Calculated properties

We ran DFT-r2SCAN on interstitial hydrogen in amorphous indium tungsten oxide (In:W = 14:1) (remark: a learned potential made the glass; not checked against measurements; some of its traps are shallow in r2SCAN, and may ionise in a larger cell) and found that its SD over sites of E(OH beside 2 trapped e⁻) − E(hydride) at q = -1 is 0.31 eV. When interstitial H in amorphous In2O3 (in cells of 150 atoms) is calculated with HSE06 (relaxed in HSE06) (remark: a learned potential made the glass; not checked against measurements; some of its traps are shallow in r2SCAN, and may ionise in a larger cell), the SD over sites of E(OH beside 2 trapped e⁻) − E(hydride) at q = -1 is 0.62 eV.